First-principles data

Compound; Space group; Theory; Remark; Highest zone-center phonon [cm⁻¹]
rhombohedral CsBaF3; R3c, rhombohedral; r2SCAN meta-GGA; without LO-TO splitting; 377